Computed values

formula & symmetry & theory & remark & top optical phonon [cm⁻¹] \\
\hline
MoCrNi2 & P4/mmm, #123 & SevenNet-0 (machine-learned potential) & without LO-TO splitting & 288 \\
ordered Sn0.25Si0.75 & R3m, #160 & GFN1-xTB (tight binding) & without LO-TO splitting & 458 \\
cubic CaTiO3 & Pm-3m & r2SCAN meta-GGA & without LO-TO splitting & 600 \\
Al4P3N & P-43m, #215 & DFT (PBEsol) & without LO-TO splitting & 518 \\